Calculated properties

Within r2SCAN on HSE06 geometries, Cl on O's site next to F on O's site in monoclinic ZrO2 in P21/c (charge +1, spin 1/2, on the O site with 3 Zr at a mean 2.09 Å and the O site with 3 Zr at a mean 2.09 Å, about C1 symmetry, nucleus: Zr with 7 O at 2.05 to 2.26 Å, 3.23 Å from the atom with the most spin) (remark: hardly checked against measurements for such a metal; much of the isotropic part may be the PAW potential's error; the isotropic part is numerically unsure by about 3 MHz; the orbital term is left out, and may be large; the isotropic part lacks core polarization; in a test radical the isotropic part was over 25% off the all-electron value) is found to have a ⁹¹Zr isotropic hyperfine coupling constant of 6.49 MHz.

An O atom (bonded to 2 Ga; 3.00 Å from the defect) at interstitial H (charge +1; as a hydroxyl; nearest metals Ga at 2.4 Å, Ga at 2.5 Å, Ga at 2.7 Å, Ga at 3.0 Å and Ga at 3.5 Å) in Ga₂O₃ (amorphous) was studied in r²SCAN (remark: not checked against measurements; a learned potential made the glass; includes a lasting rearrangement of the glass; without the cell's charged background, about 0.2 eV higher per unit of positive charge; with the core hole its sign may differ), where its initial-state chemical shift of the O 1s binding energy from its mean in the defect-free film equals -1.07 eV and its initial-state O 1s core-level shift (CLS) from the same atom's binding energy in the pristine structure equals 0.03 eV.

Within harmonic transition-state theory on RPBE//rev-vdW-DF2, the dissociation of adsorbed SiH₃Cl into adsorbed SiH₃ and Cl on the Br-covered, Si-terminated NbSi₂(101̄2) surface (6.5 Br nm⁻²) (1.53 nm² cell) (remark: the surface itself rearranges; only an estimate, as no saddle converged; the reactant is unbound in this method, so this means little) is found to have a log10 k_f(200 °C) in s⁻¹ of -6.0, a log10 k_f(300 °C) in s⁻¹ of -3.2 and a log10 k_f(400 °C) in s⁻¹ of -1.1.

Pt at the Cu(111)/α-quartz SiO₂(0001) coincidence interface with O-terminated SiO₂ (substituting on the most open Cu site, one solute atom per 0.66 nm², matched at 4:1 surface cells, rotated by 0°, SiO2 strained by 2.8% and 2.8%) was studied in r²SCAN (remark: not checked against measurements; an idealized interface, with no sites tried inside the SiO2), where its segregation energy from substitutional solution in bulk copper (negative when the solute is bound) equals 1.57 eV.

Within r²SCAN, diffusion of interstitial F in Ti₂AlN in P6₃/mmc (at the highest saddle for diffusion within the (001) plane, F next to 3 Al and 1 Ti) is found to have a minimum F-Al distance of 1.95 Å, a minimum F-Ti distance of 2.07 Å, a distance between the F atom and the closest Al site of the perfect lattice of 1.68 Å and a F jump distance of 1.97 Å.

An ordered monolayer of the alcohol C12H26O (R-OH → RO* + ½ H2, R = dodecyl) on (0001) face of bare cobalt was studied in rev-vdW-DF2 (remark: this kind of calculation missed its lab check), where its grafting density σ with minimum energy per molecule (σ = 3.81, 4.76 or 5.44) equals 4.76 molecules/nm².

A Ni dopant on a Mg site in rock-salt magnesia (net spin 2 μB at charge 0 and 1 μB at charge -1) was studied in r²SCAN (remark: such values missed their lab check), where its Franck–Condon energy E_FC in final charge state 0, from the ground-state geometry of initial charge state -1 equals 1.33 eV, its Huang–Rhys factor for lattice relaxation after the charge-state change -1 → 0, evaluated in charge state 0 equals 19, its effective vibrational energy ħΩ of the charge 0 state along the 0/-1 configuration coordinate equals 65 meV, its effective vibrational energy ħΩ of the charge -1 state along the 0/-1 configuration coordinate equals 65 meV and its FWHM at 0 K of the luminescence from hole capture by a centre of charge -1 equals 0.72 eV.

Within LC-ωPBE-D3(BJ)/SMD//B3LYP-D4, the aqueous cleavage of the Si-O bond of Si(C(CH3)3)(OH)2-OSiH3 (a cluster model of a low-k film or a silane's monolayer) by water (3 further explicit waters, in pure water, associative path) (remark: this method missed its lab check; the change with temperature is unreliable) is found to have a log₁₀(k_TST/s⁻¹) per bond (pure H₂O, 80 °C) of -6.6 and a log₁₀(k_TST/s⁻¹) per bond (pure H₂O, 160 °C) of -4.9.

An O atom (bonded to 3 Ga; 2.80 Å from the defect) at an O vacancy (charge +2; the missing O was bonded to 3 Ga; nearest metals Ga at 2.0 Å, Ga at 2.1 Å, Ga at 2.7 Å, Ga at 2.7 Å and Zn at 3.2 Å) in amorphous GaZnO_x (Ga/Zn = 5/1) was studied in r²SCAN (remark: such values missed their lab check; a learned potential made the glass), where its ¹⁷O C_Q equals 6.19 MHz and its asymmetry parameter of the nuclear quadrupole interaction equals 0.47.

An O atom (bonded to 1 In and 3 Zn; 3.79 Å from the defect) at two interstitial H from a split H2 (charge 0; as one H on metal and a hydroxyl; the metals nearest to either H are Zn at 1.6 Å, Zn at 2.3 Å, Zn at 2.4 Å, Zn at 2.4 Å and Zn at 2.6 Å) in amorphous InZnO_x (In/Zn = 1/3) was studied in r²SCAN (remark: not checked against measurements; a learned potential made the glass; with the core hole its sign may differ), where its initial-state chemical shift of the O 1s binding energy from its mean in the defect-free film equals 0.08 eV and its initial-state O 1s core-level shift (CLS) from the same atom's binding energy in the pristine structure equals 0.04 eV.

Zr substituting for one Ru atom 0.8 Å beneath the stepped Ru(101̄5) surface was studied in rev-vdW-DF2 (remark: this method missed its lab check on pure metals), where its Zr_Ru defect formation energy with chemical potentials from solid Zr and solid Ru equals -1.79 eV and its energy of segregation from the corresponding site 3.9 Å deep to this site (negative if favorable) equals -1.18 eV.

HfO₂:La (Pca2₁, 6.25% cation-site substitution, 1.56% of O sites vacant for charge balance) (clamped to the polar phase's (001) plane at +1% biaxial strain, in its own lowest orientation, one quasi-random Hf30La2O63 cell) was studied in HSE06 on r2SCAN+rVV10 geometries (remark: not checked against measurements), where its energy referenced to the polar Pca21 film equals -2.0 meV per formula unit.

Within ωB97M-V/SMD//B3LYP-D4, Ti-O cleavage by aqueous HO₂⁻ (O-O bond preserved) in a Ti(OH)₃-OTi(OH)₃ cluster representing TiO₂ (3 further explicit waters, etchant at 1 mol/L, a path on which the metal first binds the new group) (remark: this method missed its lab check; the change with temperature is unreliable; the metal has fewer neighbors than in many solids, so may react far more easily than its film; the metal may hold too few waters; ωB97M-V's barriers on metals are below measured ones; forms with a further bridge, which can be much lower, were left out) is found to have a maximum Gibbs energy rise from the reactants or any minimum to a later transition state at 80 °C of 33.2 kJ/mol and a decadic logarithm of the Eyring–Polanyi rate per bond in s⁻¹ at 80 °C with etchant at 1 mol dm⁻³ of 8.0.

Within ωB97M-V/SMD//B3LYP-D4, Hf-O bond breaking by H₃PO₄(aq) in HfO₂ modeled as a Hf(OH)₃-OHf(OH)₃ cluster (no further explicit waters, etchant at 1 mol/L, a path on which the metal first binds the new group) (remark: this method missed its lab check; includes the metal's uptake of water; the metal may hold too few waters; forms with a further bridge, which can be much lower, were left out) is found to have a reactant complex (RC) electronic energy relative to infinitely separated reactants of -83.9 kJ/mol, a relative electronic energy of TS1 (Hf–O bond forming, separated reactants = 0) of -85.0 kJ/mol, an E_el(INT1, bond intact, new non-water group on the metal) − E_el(separated reactants) of -95.1 kJ/mol, an electronic energy of the second saddle point (H transfer) relative to the separated-reactant asymptote of -93.6 kJ/mol, an E_el(INT2) − E_el(separated reactants) with the bond intact and a new non-H2O ligand on the metal of -144.5 kJ/mol and an electronic energy of the hydrogen-transfer transition state (TS3) referenced to the infinitely separated reactants of -109.8 kJ/mol.

Within r²SCAN, BP (F-43m) with Si on 1.56% of the P sites (6.7×10²⁰ cm⁻³) (periodic array of neutral dopants, at the undoped r2SCAN lattice, no spin-orbit coupling) (remark: the same calculation in HSE06 missed its lab check) is found to have a m_opt (pristine host, rigid-band model, equal hole density) of 0.394 m₀ and a bare plasma energy for the same number of holes in the rigid bands of the undoped host of 1.53 eV.

Within r²SCAN, an Al dopant on a Zn site complexed with the H interstitial in zinc-blende ZnSe (charge 0) (remark: such values missed their lab check, which had only other elements) is found to have a Se 3d core-electron binding energy shift ΔCEBE referenced to defect-free bulk (initial-state model, mean of 3 atoms at a distance of 2.5 Å from the defect centre) of 0.05 eV, a Zn 2p core-electron binding energy shift ΔCEBE referenced to defect-free bulk (initial-state model, mean of 3 atoms at a distance of 2.9 Å from the defect centre) of -0.12 eV, a Se 3d core-electron binding energy shift ΔCEBE referenced to defect-free bulk (initial-state model, mean of 3 atoms at a distance of 3.5 Å from the defect centre) of -0.05 eV, an initial-state ΔBE(Se 3d) vs. defect-free crystal (single atom at r = 3.6 Å from defect center) of -0.02 eV and a Zn 2p core-electron binding energy shift ΔCEBE referenced to defect-free bulk (initial-state model, mean of 6 atoms at a distance of 4.3 Å from the defect centre) of 0.06 eV.

the reaction Co(Cp)* + H* → Co* + CpH* on Co/Si-terminated CoSi2(110) was studied in harmonic transition-state theory on optB88-vdW//rev-vdW-DF2 (remark: the same calculation in rev-vdW-DF2 missed its lab check on barriers; the saddle is only one stage's, and another may be higher; DFT didn't follow the whole path), where its log10 k_fwd (s⁻¹ per site, unit coverages) at 200 °C equals 4.8, its log10 k_fwd (s⁻¹ per site, unit coverages) at 300 °C equals 6.5, its log10 k_fwd (s⁻¹ per site, unit coverages) at 400 °C equals 7.6 and its log10 of the site-normalized backward rate constant in s⁻¹ at unit coverages, 300 °C equals 1.3.

the aqueous reaction Br2 + Cd(OH)(SH)(H2O)2 → SHBr + CdBr(OH)(H2O)2 (undissociated molecules at 1 mol/L in pure water, no explicit solvent) was studied in LC-ωPBE-D3(BJ)/SMD//B3LYP-D4 (remark: checked against only a few measurements), where its G(products) − G(reactants) at 25 °C equals -95.5 kJ/mol.

An O atom (neighbours In at 2.15 Å (which has 6 O), In at 2.16 Å (5 O), In at 2.22 Å (6 O), Zn at 2.39 Å (5 O)) in amorphous InZnO_x (In/Zn = 2/1) (defect-free, quenched sample 5) was studied in r2SCAN ΔSCF (remark: not checked against measurements; a learned potential made the glass), where its ΔBE(O 1s) relative to the O mean in the defect-free film equals -0.44 eV.

An O atom (of a hydroxyl; neighbours Zn at 2.02 Å (which has 5 O), In at 2.17 Å (5 O), In at 2.54 Å (6 O); H at 1.007 Å; 1.01 Å from the defect) at interstitial H (charge -1; as a hydroxyl; nearest metals Zn at 2.3 Å, In at 2.6 Å, Ga at 2.8 Å, In at 2.9 Å and Zn at 3.0 Å) in amorphous oxide with a metal composition of In:Ga:Zn = 5:1:3 was studied in LAK ΔSCF on r2SCAN geometries (remark: a learned potential made the glass; it may ionize in a larger cell; metals trap two of the electrons, and in HSE06 such forms are almost never as stable as charge +1; without the cell's charged background, about 0.2 eV higher per unit of positive charge), where its ΔBE(O 1s) relative to the O mean in the defect-free film equals 1.10 eV.

Within r2SCAN+rVV10, the reaction Si-O + H2 → Si-H + H-O of one molecule with one Si-O bond in amorphous Si4O5N2 (at one 1.65 Å bond picked for a low transition state and for a low product, with the attacked Si bonded to 2 O and 2 N, and the leaving O to 2 Si at an angle of 91° to the bond) (remark: this method missed its lab check on reaction energies; a learned potential made the glass) is found to have an overall reaction energy from the free gas molecule and guest-free glass to the product (negative if downhill) of -0.19 eV.

Within HISS, an Y dopant on a Zr site in ordered Hf₀.₅Zr₀.₅O₂ in Pc (net spin 1 μB at charge 0 and 0 μB at charge -1) (remark: the same atoms are lower as another defect; the host also self-traps holes; such values missed their lab check) is found to have an E_abs for hole photoemission to the valence band from q = 0 (vertical) of 2.51 eV.

Within r2SCAN+rVV10, the reaction Si-O + H2 → Si-H + H-O of one molecule with one Si-O bond in amorphous phase of ZrSiO₄ (at one 1.67 Å bond picked for a low product, with the attacked Si bonded to 4 O, and the leaving O to 1 Si and 2 Zr at angles of 98° and 105° to the bond, before the molecule comes) (remark: a learned potential made the glass) is found to have a q_Bader(attacked Si) of 3.22 e and a Bader charge of the leaving oxygen of -1.48 e.

Within r2SCAN ΔSCF on r2SCAN+rVV10 geometries, a surface Ta atom (bonded to 10 Ta, and to Cl of the adsorbate; 0.1 Å above the adsorbate-free surface's top heavy atom; one of 8 alike) beside reacted WCl5 (split into ClW (on Ta) and 4 × Cl (on Ta)) on clean (110) surface of tantalum (coverage 0.81 per nm²) (remark: its lab check passed, but had no case like this; other products may be lower) is found to have a Ta 4f7/2 binding energy (referenced to the Fermi level, calibrated to one measured line) of 22.06 eV, a XPS chemical shift of Ta 4f7/2 from the substrate component of 0.49 eV, a Ta 4f7/2 core-level shift excluding final-state screening, relative to the same line of the substrate of 0.58 eV and a final-state contribution to the Ta 4f7/2 core-level shift relative to the substrate peak of -0.09 eV.